K3Na(S2O3)2 (P-3m1) / HSE06, of the electrons alone, at long wavelengths / optical anisotropy Δn 0.090 / RI 1.531
Ruddlesden-Popper Ba$_2$ZrO$_4$ (I4/mmm) / r2SCAN, of the electrons alone / optical anisotropy Δn 0.033 / RI 2.041
β-tellurium(IV) oxide (Pbca) / HSE06, of the electrons alone, at long wavelengths / optical anisotropy Δn 0.292 / RI 1.992; vs experiment: size of the birefringence 0.35 (tellurite, single crystal, at 671 nm), refractive index 2.18 (tellurite, orthorhombic, at 671 nm)
orthorhombic sodium platinum sulfide Na$_2$PtS$_2$ (Cmc2$_1$) / r2SCAN, of the electrons alone, at long wavelengths / optical anisotropy Δn 0.813 / RI 2.398